Calculated properties

monoclinic HfO$_{2}$ [P2$_{1}$/c], complex of a C dopant on an O site and a S dopant on an O site, lowest formation energy configuration for each q by DFT-r2SCAN (remark: its two charges lie on unlike sites or axes; not checked against measurements) -> E(+/0) - E$_{VBM}$ 2.39 eV, pressure derivative of the (+1/0) level position above the valence-band maximum 6 meV/GPa, pressure dependence of the (+1/0) level depth below E$_{C}$, d(E$_{C}$ − E$_{T}$)/dP 0 meV/GPa
Ta$_{3}$N$_{5}$ [Cmcm], Gd dopant on a Ta site, Wyckoff position 4c, coordinated by 6 N at an average distance of 2.08 Å by r2SCAN with HSE06 band edges (remark: 4f levels left out) -> E(2+/+) - E$_{VBM}$ 0.84 eV, E$_{CBM}$ - E(2+/+) 1.43 eV
InGaZnO$_{4}$ [P2/m], complex of a N dopant on an O site and a Sn dopant on an In site, in the cation-ordered cell, at the In site with 6 O nearest neighbours (average bond 2.19 Å) and the O site with 3 In and 1 Zn nearest neighbours (average bond 2.12 Å), spin moment 2 μB for charge +2 and 1 μB for charge +1, with the charge-+1 state metastable by DD-r2SCAN (remark: one charge is never the lowest (negative U); the pair isn't bound at some charges) -> E(2+/+) - E$_{VBM}$ 0.99 eV, E$_{CBM}$ - E(2+/+) 3.09 eV
rhombohedral BaTiO$_{3}$, N at an interstitial site by DFT-HSE06 (remark: a lower state may be missing; an unsure finite-size correction; the host's gap is unsure; this method missed its lab check) -> E(5+/3+) - E$_{VBM}$ 0.83 eV, E$_{CBM}$ - E(5+/3+) 3.33 eV
Mg3CdTe4 [P-43m], Sn on Te's site, an ordered alloy by DFT-HSE06 (remark: spin-orbit coupling matters here, and is left out; the host's gap may be too narrow) -> E(-/2-) - E$_{VBM}$ 2.41 eV, E$_{CBM}$ - E(-/2-) 0.34 eV
GaN, complex of a Ca dopant on a Ga site and a P dopant on a N site, M$_{tot}$ = 1 μ_B at q = +2, M$_{tot}$ = 0 μ_B at q = +1, metastable state at q = +1 by DD-r2SCAN (remark: it has rearranged away from the named sites; one charge is never the lowest (negative U)) -> E(2+/+) - E$_{VBM}$ 0.99 eV, E$_{CBM}$ - E(2+/+) 2.70 eV
alpha-quartz GeO2 [P3121], Ag on Ge's site by r2SCAN with HSE06 band edges (remark: not converged with the cell's size; less sure for a partly filled d or f shell; the host's gap may be too narrow) -> E(3+/2+) - E$_{VBM}$ 1.66 eV, E$_{CBM}$ - E(3+/2+) 3.83 eV, E(2+/0) - E$_{VBM}$ 1.86 eV, E$_{CBM}$ - E(2+/0) 3.63 eV
InAlP$_{2}$ [P$\bar{4}$m2], B at an interstitial site by DD-RSH-CAM (remark: a charge may not be stable; a lower state may be missing; this method missed its lab check) -> E(-/2-) - E$_{VBM}$ 2.31 eV, E$_{CBM}$ - E(-/2-) 0.06 eV